DFT results

Calculations on FeCuZn6 in P4/mmm with DFT (r2SCAN) yield a maximum spin moment within an atomic sphere of 2.56 μB.

Calculations on Ba8RhAu2Sn in No. 10 with DFT (r2SCAN) yield a N_5d(EF) of Ba in states/(eV·Ba atom) of 0.76, a N_4d(EF) of Rh in states/(eV·Rh atom) of 0.11, a N_5d(EF) of Au in states/(eV·Au atom) of 0.016, a N_5s(EF) of Sn in states/(eV·Sn atom) of 0.062 and a N_5p(EF) of Sn in states/(eV·Sn atom) of 0.97.

Calculations on CsCl-type LaCd in No. 221 with DFT (r2SCAN) yield an interband imaginary permittivity ε″ at 3 eV of 8.1 and an interband imaginary permittivity ε″ at 5 eV of 4.3.

With DFT (r2SCAN), we obtain for La2RhPd4Sb3 in No. 115 an E_form of -0.8 eV/atom.

Calculations on BaHfCl6 in No. 15 with r²SCAN+rVV10 yield a ΔE_hull of 0.0 meV atom⁻¹, a cohesive energy of the solid of 4.61 eV/atom, a mass per unit volume of 3.88 g/cm3 and a ΔEf with SOC of -2.515 eV/atom.

Calculations on Ba2Ag2TeSF2 in P4mm with DFT (r2SCAN) yield an average Ag Bader charge of 0.22 e, an average Ba Bader charge of 1.59 e, an average Te Bader charge of -0.84 e, an average S Bader charge of -1.07 e and an average F Bader charge of -0.86 e.

With DFT (r2SCAN), we obtain for V3Sb4 in No. 12 an average V Bader charge of 0.77 e and an average Sb Bader charge of -0.58 e.

Calculations on Ru2ZnSi in No. 63 with DFT (r2SCAN) (remark: metallic, and in good metals electrons carry most of the heat) yield a bulk/shear modulus ratio of 2.59, a longitudinal speed of sound of 5.89 km/s, a shear-wave speed cs of 2.98 km/s, a Debye sound velocity vD of 3.34 km/s, a Debye temperature θD of 418 K and a minimum lattice thermal conductivity κ_min of 1.2 W/m-K.